{"formula": "wurtzite gallium nitride", "case": "pair made of a Mn substitutional on Ga and a Be substitutional on Ga, charge -1, spin 2, about Cs symmetry, nucleus: Ga with 4 N at 1.93 to 1.97 Å, 3.13 Å from the atom with the most spin, mean of 2 alike", "xc": "HSE06", "remark": "the isotropic part lacks core polarization", "principal ⁶⁹Ga hyperfine value (smallest in size) [MHz]": 14.4, "principal ⁶⁹Ga hyperfine value (middle in size) [MHz]": 15.4, "principal ⁶⁹Ga hyperfine value (largest in size) [MHz]": 18.0}
{"formula": "β-Ga2O3", "sg": "C2/m", "case": "W on Ga's site, charge +1, spin 1, on the Ga site with 6 O at a mean 2.00 Å, about C1 symmetry, nucleus: Ga with 6 O at 1.91 to 2.14 Å, 3.16 Å from the atom with the most spin", "xc": "HSE06", "remark": "the isotropic part lacks core polarization", "principal ⁶⁹Ga hyperfine value (smallest in size) [MHz]": 71.4, "principal ⁶⁹Ga hyperfine value (middle in size) [MHz]": 71.7, "principal ⁶⁹Ga hyperfine value (largest in size) [MHz]": 75.5}